DFT results

According to r²SCAN, an atomically thin sheet of VOBr (biaxial strain ε∥ = +1.5%) has a highest spin moment of any atom of 1.887 μ_B.
According to GGA-PBEsol, ordered In₀.₅Al₀.₅N (Cm, monoclinic) has a directional harmonic mean hole mass ⟨1/mh*⟩⁻¹ of 0.460 mₑ.
According to LDA, NbWMo₂S₈ (P3m1, trigonal) (under biaxial strain of +1.5% in the (0001) plane) has a calculated band gap of 0.00 eV.
At the vdW-DF-cx level, h-BN (+2% uniaxial strain parallel to [11̄00]) (remark: doubtful) shows a directional harmonic mean hole mass ⟨1/mh*⟩⁻¹ of 0.929 mₑ.
According to MACE-MPA-0 (machine-learned potential), Fe₂Co₃Pd₃ (Fmmm, orthorhombic) (remark: without LO-TO splitting) has a highest optical phonon frequency at Γ of 250 cm^-1.
At the vdW-DF-C09 level, fluorite-type NiSi₂ shows a lowest ω_opt(Γ) (< 0 if imaginary) of 303.4 cm^-1.
At the HSE level, ordered Ge₁.₅Sn₁.₅N₄ (P6̄, hexagonal) shows a calculated band gap of 1.83 eV.
At the r²SCAN+D3(BJ) level, ordered SnS₀.₅Se₀.₇₅Te₀.₇₅ (P3m1, trigonal) shows a volume of 27.6 Å^3/atom.
When unstrained MgCO3 (magnesite, R-3c) is measured, the refractive index is 1.65 (at 589 nm, mean of the principal indices) and the size of the birefringence is 0.191 (at 589 nm, uniaxial negative). At the GGA-PBE level, magnesite (MgCO₃) (under biaxial strain of +2% in the (0001) plane) shows a lowest ω_opt(Γ) (< 0 if imaginary) of 196.7 cm^-1, a relative permittivity εr (electronic contribution, averaged over directions) of 2.742, a directionally averaged long-wavelength refractive index of 1.656 and a birefringence (ne − no) of -0.203.
According to PET-OMAD-S (machine-learned potential), ordered InP₀.₂₅As₀.₇₅ (I4̄2m, tetragonal) (remark: without LO-TO splitting) has a highest optical phonon frequency at Γ of 304 cm^-1.
At the GGA-PBEsol level, ScBiAl2O6 (P-3m1) shows a lowest ω_opt(Γ) (< 0 if imaginary) of 75.79 cm^-1.
According to GGA-PBEsol, ordered RbTa₀.₅Nb₀.₅O₃ (Pm, monoclinic) has a mean bond length between the Rb site and its 12 nearest neighbours of 2.863 Å.
At the vdW-DF-cx level, ordered Sc₀.₅Al₀.₅N (C2/m, monoclinic) (under biaxial strain of -0.8% in the (010) plane) shows a CBM effective mass of 0.34 mₑ.
According to GGA-PBE, WVS₄ (P6̄m2, hexagonal) (remark: doubtful: it includes the strain energy of another functional's geometry) has an enthalpy of formation of -1.00 eV atom⁻¹.
According to r²SCAN, SrSc₂TiO₆ (P4/mmm, tetragonal) has a mass per unit volume of 4.266 g/cm3, an average nearest-neighbor distance ⟨dNN⟩ of 2.125 Å, an a-axis length of 3.933 Å, a length of lattice vector c of 8.086 Å and a mean bond length between the Sc site and its 6 nearest neighbours of 2.007 Å.
At the GGA-PBEsol level, Y₃InC (Pm3̄m, cubic) shows a lowest ω_opt(Γ) (< 0 if imaginary) of 99.86 cm^-1.